Computed values

With r2SCAN+U+rVV10, we obtain for V2WO7 (P21/c) a heat of formation of -2.33 eV atom⁻¹. With r²SCAN, we obtain for VGa3Sn (#166) a modulus of elasticity in shear of 65 GPa and a modulus of elasticity of 155 GPa.